{"formula": "gallium nitride", "sg": "P6_3mc", "case": "recoiling Ga atom, wz, primary knock-on atom with 4 N neighbours, 192 atoms, T = 0 K, launched along [-0.7 1 -0.3 0.12], 50° off a bond, passing 0.8 Å from the Ga atom 3.1 Å downrange", "xc": "r2SCAN molecular dynamics", "remark": "not checked against measurements", "TDE for any surviving defect [eV]": 34.2, "threshold displacement energy for Frenkel pair formation (not necessarily involving the struck atom) [eV]": 34.2}
{"formula": "antimony telluride", "case": "recoiling Sb atom, tetradymite-type host, struck atom bonded to 6 Te, 140-atom supercell, 0 K, lattice from r2SCAN+rVV10, kick about 3° from [000-1], 49° from a neighbour bond, straight-line path 2.3 Å from the Sb atom 4.0 Å ahead", "xc": "r2SCAN molecular dynamics", "remark": "not checked against measurements", "TDE for any surviving defect [eV]": 5.51}
{"formula": "As2GaIn", "case": "recoiling As atom, zinc blende, CuAu-type order, NN shell 2 Ga + 2 In, N = 144 atoms, 0 K, recoil direction d = [1, -0.03, 0.14] at 47° to the nearest bond, impact parameter 1.8 Å w.r.t. the Ga atom 4.5 Å ahead", "xc": "r2SCAN molecular dynamics", "remark": "not checked against measurements", "TDE for any surviving defect [eV]": 11.4, "threshold displacement energy for Frenkel pair formation (not necessarily involving the struck atom) [eV]": 11.4}